[RPBE//rev-vdW-DF2] the reaction Mo(HN(CH3)2)(N(CH3)2)(NH)* → Mo(N(CH3)2)(NH)* + HN(CH3)2* on Mo/N-terminated β-Mo2N(001) (remark: the barrier may be too low, as DFT didn't follow the whole path): transition-state energy relative to the adsorbed reactant = 0.76 eV
[optB88-vdW//rev-vdW-DF2] fragmentation of adsorbed CH2CHCH2 into CH2CH and CH2 adspecies on Si-terminated NiSi2(111) (remark: the same calculation in rev-vdW-DF2 missed its lab check): transition-state energy relative to the adsorbed reactant = 1.86 eV
[r²SCAN+rVV10//rev-vdW-DF2] dissociation of adsorbed PH3 into adsorbed PH2 and H on Ir(111) (remark: the same calculation in rev-vdW-DF2 missed its lab check; the saddle is mainly another motion than the bond's breaking): transition-state energy relative to the adsorbed reactant = 0.26 eV, TS energy vs. gas-phase reactant = -1.94 eV
[rev-vdW-DF2] surface reaction CH3OH_ads → CH2OH_ads + H_ads on IrAl(110), Al/Ir termination (remark: this method missed its lab check): transition-state energy relative to the adsorbed reactant = 0.83 eV, TS energy vs. gas-phase reactant = 0.05 eV
[optB88-vdW//rev-vdW-DF2] reaction Ru(PhEt)(chd)* → Ru(cyclo[C(CHCH3)CHCHCHCHCH])(chd)* + H* on Ru(0001) precovered with 5.0 O per nm², 1.59 nm² cell, PhEt: ethylbenzene, chd: 1,3-cyclohexadiene (remark: the same calculation in rev-vdW-DF2 missed its lab check on clean surfaces' barriers): transition-state energy relative to the adsorbed reactant = 0.47 eV, coverage-induced shift of the transition-state energy from its clean-surface value, both relative to the gas phase = 0.19 eV
[rev-vdW-DF2] the reaction AlF2I* → AlF2* + I* on Al-terminated Al3Ta(110) (remark: this method missed its lab check): transition-state energy relative to the adsorbed reactant = 0.56 eV, TS energy vs. gas-phase reactant = -1.96 eV
[r²SCAN+rVV10//rev-vdW-DF2] elementary step RuO3(OH)* → RuO4* + H* on the Ru/Si-terminated (110) surface of RuSi in the CsCl structure type (remark: the same calculation in rev-vdW-DF2 missed its lab check): transition-state energy relative to the adsorbed reactant = 1.26 eV
[rev-vdW-DF2] reaction CoCp(CO)2* → Co(CO)2* + (Cp)* on Si-terminated CoSi2(111) (remark: this method missed its lab check; DFT didn't follow the whole path): transition-state energy relative to the adsorbed reactant = 0.69 eV, TS energy vs. gas-phase reactant = -0.64 eV
[optB88-vdW//rev-vdW-DF2] reaction MoBr* → Mo* + Br* on Si-terminated tetragonal MoSi2(112) precovered with 7.3 Si per nm², surface cell area 1.24 nm² (remark: the same calculation in rev-vdW-DF2 missed its lab check on clean surfaces' barriers; the search may have missed a lower arrangement of the layer; only an estimate, as no saddle converged): transition-state energy relative to the adsorbed reactant = 0.39 eV, coverage-induced shift of the transition-state energy from its clean-surface value, both relative to the gas phase = -0.42 eV
[rev-vdW-DF2] dissociation of adsorbed SiBr2(CH3)2 into adsorbed SiBr(CH3)2 and Br on W(110) (remark: this method missed its lab check; the barrier may be too low, as DFT didn't follow the whole path): transition-state energy relative to the adsorbed reactant = 0.27 eV, TS energy vs. gas-phase reactant = -0.63 eV
[rev-vdW-DF2] the reaction CH2CHCHCH2* → CH2CHCCH2* + H* on Rh(111) (remark: this method missed its lab check): transition-state energy relative to the adsorbed reactant = 0.43 eV, TS energy vs. gas-phase reactant = -1.89 eV
[optB88-vdW//rev-vdW-DF2] the reaction CH2N* → CH2* + N* on Ni-terminated δ-Ni2Si(100) (axes b < a < c) (remark: the same calculation in rev-vdW-DF2 missed its lab check): transition-state energy relative to the adsorbed reactant = 1.41 eV
[rev-vdW-DF2] dissociation of adsorbed CH3CH2CO into adsorbed CH3CHCO and H on Co(0001) (remark: this method missed its lab check): transition-state energy relative to the adsorbed reactant = 0.58 eV
[rev-vdW-DF2] the reaction N(CH3)2* → CH3NCH2* + H* on Al-terminated RuAl(100) (remark: this method missed its lab check): transition-state energy relative to the adsorbed reactant = 1.18 eV
[optB88-vdW//rev-vdW-DF2] decomposition of adsorbed Hf(HBr)(NH) to adsorbed Hf(NH) and adsorbed HBr on Hf/N-terminated HfN(100) (remark: the same calculation in rev-vdW-DF2 missed its lab check; the program warned about an electronic state; a pose with a barely broken bond is lower; a lower path, on which other bonds change too, may exist; a reactant or product has no intact minimum): transition-state energy relative to the adsorbed reactant = 0.54 eV
[RPBE//rev-vdW-DF2] dissociation of adsorbed SiHCl2 into adsorbed SiCl2 and H on Ni(111) (remark: the saddle is mainly another motion than the bond's breaking; the top lies below the separated reactants or products): transition-state energy relative to the adsorbed reactant = -0.06 eV
[r²SCAN+rVV10//rev-vdW-DF2] reaction SiH3SiH2SiH2* → SiH2SiH2* + SiH3* on Si/Ti-terminated C54-TiSi2(131) (axes a < b < c) (remark: the same calculation in rev-vdW-DF2 missed its lab check; a bond is so stretched that an adsorbate may be little more than its pieces; the path may not begin at the reactant's pose): transition-state energy relative to the adsorbed reactant = 0.61 eV
[rev-vdW-DF2] fragmentation of adsorbed AlH(CH3) into AlH and CH3 adspecies on Al-terminated Al3Ti(110) (remark: this method missed its lab check; the saddle is mainly another motion than the bond's breaking): transition-state energy relative to the adsorbed reactant = 0.55 eV
[r²SCAN+rVV10//rev-vdW-DF2] reaction Co(acac)* → Co* + acac* on Al/Co-terminated CoAl(110), acac: acetylacetonate (remark: the same calculation in rev-vdW-DF2 missed its lab check; the energy of spin polarization is rev-vdW-DF2's; the program warned about an electronic state; may be too high, as its change with spin is borrowed; DFT didn't follow the whole path; the slab's lower magnetic state isn't used): transition-state energy relative to the adsorbed reactant = 1.21 eV
[r²SCAN+rVV10//rev-vdW-DF2] reaction Me-amd* → CH3NC(CH2)NCH3* + H* on Si-terminated IrSi(011) (axes b < a < c), Me-amd: N,N'-dimethylacetamidinate (remark: the same calculation in rev-vdW-DF2 missed its lab check): transition-state energy relative to the adsorbed reactant = 1.26 eV
[rev-vdW-DF2] dissociation of adsorbed MoO2Cl into MoOCl* and O* on Si-terminated Mo5Si3(110) (remark: this method missed its lab check; the saddle has no imaginary mode on a rigid slab): transition-state energy relative to the adsorbed reactant = 0.42 eV
[RPBE//rev-vdW-DF2] elementary step BN(ads) → B(ads) + N(ads) on the Si-terminated (011) surface of MnP-type RhSi (axes b < a < c): transition-state energy relative to the adsorbed reactant = 2.76 eV
[r²SCAN+rVV10//rev-vdW-DF2] reaction Cu(CF3C(O)CC(CF3)O)(hfac)* → Cu(hfac)* + CF3C(O)CC(CF3)O* on Al-terminated θ-CuAl2(001), hfac: hexafluoroacetylacetonate (remark: the same calculation in rev-vdW-DF2 missed its lab check; the saddle has no imaginary mode on a rigid slab; the surface itself rearranges; further bonds break past the saddle): transition-state energy relative to the adsorbed reactant = 0.79 eV
[r²SCAN+rVV10//rev-vdW-DF2] fluorine loss from adsorbed SiF2 (SiF2* → SiF* + F*) on the Ni/Si-terminated NiSi(010) slab with bulk axes b < a < c (remark: the same calculation in rev-vdW-DF2 missed its lab check): transition-state energy relative to the adsorbed reactant = 0.25 eV, TS energy vs. gas-phase reactant = -2.46 eV